First-principles data

At the HSE06 hybrid DFT level, the point defect Pt_Mo in 2H-molybdenum(IV) telluride (remark: a charge may not be stable) shows a ZPL position for hole capture by a center of charge -1 of 0.82 eV, a lattice relaxation energy for hole capture by the -1 charge state of 0.18 eV, an average vibrational quantum for hole capture by a center of charge -1 of 12 meV, a lower bound to the Huang-Rhys S factor for hole capture at a centre in charge state -1 of 15.1, a classical barrier ΔE_b for non-radiative hole capture in the -1 charge state of 0.55 eV and an emission peak energy for radiative hole capture in charge state -1 of 0.63 eV.

At the HSE06 hybrid DFT level, the point defect Re_Zr in zirconium(IV) silicate (No. 141) shows a ZPL position for electron capture by a center of charge +1 of 3.40 eV, a structural relaxation energy after a defect of charge +1 captures an electron of 1.89 eV, an average phonon energy for electron capture in charge state +1 of 69 meV, a lower-bound estimate of the Huang–Rhys parameter S for electron trapping in charge state +1 of 27.5, a classical CC-diagram barrier to nonradiative electron trapping by a defect of charge +1 of 0.30 eV and a photoluminescence peak energy for radiative recombination of a conduction-band electron with the defect in charge state +1 of 1.51 eV.

According to HSE06 hybrid DFT, the point defect Nb_Al in CuAu-ordered GaAlAs2 (an ordered alloy) has a ZPL position for electron capture by a center of charge +1 of 1.33 eV, a structural relaxation energy after a defect of charge +1 captures an electron of 0.12 eV, an average phonon energy for electron capture in charge state +1 of 31 meV, a lower-bound estimate of the Huang–Rhys parameter S for electron trapping in charge state +1 of 4.0, a classical CC-diagram barrier to nonradiative electron trapping by a defect of charge +1 of 2.95 eV and a photoluminescence peak energy for radiative recombination of a conduction-band electron with the defect in charge state +1 of 1.20 eV.

According to DD-RSH-CAM, Cu on Ge's site in zinc-blende GeSi (F-43m) (remark: a charge may not be stable; this method missed its lab check on levels) has a ZPL position for electron capture by a center of charge 0 of 0.68 eV, a structural relaxation energy after a defect of charge 0 captures an electron of 0.18 eV, an average phonon energy for electron capture in charge state 0 of 31 meV, a lower-bound estimate of the Huang–Rhys parameter S for electron trapping in charge state 0 of 5.6, a classical CC-diagram barrier to nonradiative electron trapping by a defect of charge 0 of 0.35 eV and a photoluminescence peak energy for radiative recombination of a conduction-band electron with the defect in charge state 0 of 0.50 eV.

At the DD-RSH-CAM level, Fe on Si's site in Si2CN4 (Aea2) (remark: this method missed its lab check on levels) shows a ZPL position for hole capture by a center of charge -2 of 5.06 eV, a lattice relaxation energy for hole capture by the -2 charge state of 0.88 eV, an average vibrational quantum for hole capture by a center of charge -2 of 111 meV, a lower bound to the Huang-Rhys S factor for hole capture at a centre in charge state -2 of 7.9, a classical barrier ΔE_b for non-radiative hole capture in the -2 charge state of 4.97 eV and an emission peak energy for radiative hole capture in charge state -2 of 4.18 eV.

At the DD-RSH-CAM level, the point defect C_Ga in GaAl3P4 (No. 215) (an ordered alloy) (remark: a charge may not be stable; this method missed its lab check on levels) shows a ZPL position for hole capture by a center of charge 0 of 1.79 eV, a lattice relaxation energy for hole capture by the 0 charge state of 0.17 eV, an average vibrational quantum for hole capture by a center of charge 0 of 49 meV, a lower bound to the Huang-Rhys S factor for hole capture at a centre in charge state 0 of 3.5, a classical barrier ΔE_b for non-radiative hole capture in the 0 charge state of 3.78 eV and an emission peak energy for radiative hole capture in charge state 0 of 1.62 eV.

At the r2SCAN+rVV10 with HSE06 band edges level, interstitial Co in monoclinic As2Se3 (P21/c) (remark: a lower state may be missing; a charge may not be stable) shows a ZPL position for hole capture by a center of charge 0 of 1.31 eV and a lattice relaxation energy for hole capture by the 0 charge state of 1.08 eV.

At the DD-RSH-CAM level, the point defect K_i in cubic strontium titanium trioxide (remark: a lower state may be missing; this method missed its lab check on levels) shows a ZPL position for hole capture by a center of charge 0 of 3.78 eV, a lattice relaxation energy for hole capture by the 0 charge state of 1.04 eV, an average vibrational quantum for hole capture by a center of charge 0 of 92 meV, a lower bound to the Huang-Rhys S factor for hole capture at a centre in charge state 0 of 11.3, a classical barrier ΔE_b for non-radiative hole capture in the 0 charge state of 1.81 eV and an emission peak energy for radiative hole capture in charge state 0 of 2.74 eV.